First-principles data

DFT (r2SCAN) gives trigonal InAuNi2Sb (P3m1) a lattice constant a of 4.249 Å and a lattice constant c of 5.432 Å.
r²SCAN+SOC predicts that the Ag_In defect in orthorhombic Bi5InLa2 (Cmmm) (1 in 4) has a density of states within about 0.4 eV of the Fermi level of 0.599 states/eV per atom.
WC predicts that the trigonal Pd2LaBaSb2(11-20) surface (P-3m1) (4.6 Å film) has a density of states within about 0.2 eV of the Fermi level of 1.282 states/eV per atom.
hybrid DFT (HSE06) predicts that the tetragonal Al2CuAgTe4(100) surface (I-42m) (12.1 Å film) has a calculated band gap of 1.38 eV.
DFT (LDA) predicts that hexagonal Zn3RhCa2 (P63/mmc) has a density of states within about 0.4 eV of the Fermi level of 0.509 states/eV per atom.
hybrid DFT (HSE06) gives the Zn_Ag defect (next to 8 Ag and 4 Sn) in triclinic Sn2Ag5 (P-1) (1 in 20) a substitution energy of 0.11 eV.
DFT (r2SCAN) predicts that the Fe_Nb defect in WC-type NbN (1 in 18) has a lattice constant a of 2.949 Å, a lattice constant c of 2.860 Å, a mean distance from the doped site to its 6 nearest neighbours of 2.269 Å and a change in volume per atom of -0.793 %.
DFT (PBEsol) gives triclinic Ga2Cd2Ag2TeSe5 (P1) a volume of 26.6 Å³ per atom.
hybrid DFT (HSE06) gives the rhombohedral CrSrF6(11-20) surface (R-3m) (7.1 Å film) a calculated band gap of 3.21 eV.
r²SCAN+rVV10 predicts that monoclinic BiSc6Se3 (P21/m) has a volume of 22.4 Å³ per atom.
MACE-MPA-0 (machine-learned potential) gives the Sb_As defect (site 1 of 2) in trigonal Hf2As (P31m) (1 in 9) a substitution energy of 1.76 eV.
optB88-vdW predicts that trigonal HfAg2Cl6 (P-31m) (remark: doubtful) has a mean electron mass of 0.68 electron masses.
HSEsol predicts that the tetragonal Zn4AgBa5(101) surface (P4/mmm) (11.8 Å film) has a work function of 2.74 eV.
rev-vdW-DF2 gives monoclinic Al4In2Te5Se (Cm) a hole mass (harmonic mean over directions) of 0.515 m_e.
DFT (PBEsol) predicts that monoclinic GaNaK2I4 (P2/m) has a shear modulus (Hill average) of 7.40 GPa, a Young's modulus (Hill average) of 19.14 GPa and a Poisson's ratio (Hill average) of 0.293.
hybrid DFT (HSE06) gives a neutral S vacancy (site 2 of 3) in TaMoS3Te (Imm2) (24-atom cell, from the pure elements) (remark: doubtful: it includes the strain energy of another functional's geometry) a defect formation energy of 3.36 eV.